With HISS, we obtain for Cd₅S₂Se₂Te(010) surface (Cm, no. 8) (t_film = 8.6 Å) a calculated band gap of 2.72 eV.

Calculations on a neutral sulfur-site vacancy (V_S) (site 2 of 6) in Mg₃Cd₂HgS₆ (magnesium cadmium mercury sulfide) (Cm, no. 8) (36 atoms per supercell, pure elements as reference) with HSE06 (remark: doubtful: it includes the strain energy of another functional's geometry) yield a defect formation enthalpy ΔHf of 2.39 eV.

Calculations on zinc-blende ZnO with HSE06 yield a calculated largest eigenvalue gap in the neighborhood of the Fermi level of 2.375 eV and a calculated gap between the highest occupied and lowest unoccupied levels of 2.375 eV. When it is measured, the band gap is 3.27 eV (zinc blende).

Calculations on a rhenium dopant on an iron site (Re_Fe) in Fe₃Ge (iron germanide) (Pm3̄m, no. 221) (doped with 4.17% rhenium) with PBEsol+DMFT yield a largest paramagnetic-state d-shell local moment at long times of 1.652 μB and a largest equal-time local magnetic moment of any d shell of 2.245 μB.

Calculations on intermetallic CaTi₂Ga₄ (I4/mmm, no. 139) with PET-OMat-S (machine-learned potential) yield an average volume per atom of 18.0 Å³/atom.

Calculations on NaAlSi (sodium aluminum silicide) (P4/nmm, no. 129) with r²SCAN yield a lattice parameter along the a axis of 4.106 Å and a length of lattice vector c of 7.304 Å. In experiments on it, a = 4.122, c = 7.363 Å (anti-PbFCl type, single crystal, single-crystal XRD).

With HSE06, we obtain for the (100) surface of Co2Ge3O8 (C2/m) (4.8 Å film) a largest atomic spin magnetic moment of 2.537 μB.

Calculations on a silicon dopant on an arsenic site (Si_As) (site 1 of 5) in In₄Al₃P₂As₅ (Cm, no. 8) (1 out of 15) with HSE06 yield a calculated largest eigenvalue gap in the neighborhood of the Fermi level of 1.201 eV and a calculated gap between the highest occupied and lowest unoccupied levels of 0.000 eV.

Calculations on Pd₂AsTe(010) surface (P2₁/c, no. 14) (t_film = 12.9 Å) with r²SCAN yield an average nearest-neighbor distance ⟨dNN⟩ of 2.536 Å, a separation of the film's two opposite outermost atomic planes of 12.29 Å and a shortest interatomic distance of 2.417 Å.

Calculations on intermetallic Ni₃AgSn₂Bi(010) surface (Cm, no. 8) (t_film = 4.2 Å) with LDA yield an electron work function of 4.66 eV.

With SevenNet-l3i5 (machine-learned potential), we obtain for intermetallic Sc₃Pt₂ (P3̄m1, no. 164) a formation energy of -1.09 eV per atom.

Calculations on a strontium dopant on an yttrium site (Sr_Y) in Y₂C₃N₆ (R3̄c, no. 167) (1 out of 8) with r²SCAN yield a lattice parameter along the a axis of 6.500 Å, a length of lattice vector c of 29.98 Å, an average nearest-neighbor distance at the 6-coordinate dopant site of 2.575 Å and a change in cell volume per atom of 2.330 %.

Calculations on intermetallic PtAg(101̄1) surface (R3̄m, no. 166) (t_film = 9.6 Å) with r2SCAN+rVV10 yield a density of states within about 0.2 eV of the Fermi energy of 0.704 states/eV per atom.

With r2SCAN+D3(BJ), we obtain for Cu substituting for Mo in ZrMo2O8 (P-3m1) (16.7% Cu) a calculated largest eigenvalue gap in the neighborhood of the Fermi level of 2.262 eV and a calculated gap between the highest occupied and lowest unoccupied levels of 0.263 eV.

Calculations on intermetallic Ru₂Ir₃Zn(110) surface (P4/mmm, no. 123) (t_film = 7.6 Å) with HSE06 yield a calculated band gap of 0.00 eV.

With PBEsol, we obtain for a (001)-oriented slab of Ni₂PtF₈ (nickel platinum fluoride) (~8 Å thick, indexed on the ordered crystal's axes, outermost F replaced by H) a thickness excluding van der Waals radii of 8.230 Å and a first-neighbor distance from a substitutional site to the film's host atoms of 1.523 Å.

With MS-PBEl, we obtain for P substituting for As in a sheet of Ni5AsTe2 (1 in 4) an electron work function of 4.15 eV.

Calculations on the (001) facet of CaAs₂ (calcium arsenide) (Pnma, no. 62) (t_film = 10.4 Å) with HSE06 yield an electron work function of 3.46 eV.

With HSE06, we obtain for Cs₂Fe₄SbP₃ (Amm2, no. 38) (remark: doubtful: it includes the strain energy of another functional's geometry) an alloy formation enthalpy from the I4/mmm parent compounds CsFe₂P₂ and CsFe₂Sb₂ of 175.0 meV per atom.

With PBEsol, we obtain for a boron dopant on a carbon site (B_C) (site 4 of 4) in Ti₄Ta₃NbC₈ (titanium tantalum niobium carbide) (P1̄, no. 2) (1 out of 16) a substitutional energy of 0.49 eV.

Calculations on CuGeO₃(010) surface (P2₁/c, no. 14) (t_film = 13.5 Å) with HSE06 (remark: doubtful: two programs disagree under PBEsol) yield a magnetization M of 0.20 μB per atom.

With PBEsol, we obtain for RuPt (P4/mmm) a calculated band gap of 0.00 eV.

With r²SCAN, we obtain for As substituting for Se (site 2 of 2) in Pb4SSe3 (P4/mmm) (1 in 12) (remark: doubtful) a total magnetization of the cell of 0.262 μB and a largest atomic spin magnetic moment of 0.054 μB.

With r2SCAN-L, we obtain for Ga₄Al₂P₄SbAs (Cmmm, no. 65) a density of states within about 0.4 eV of the Fermi energy of 0.446 states/eV per atom.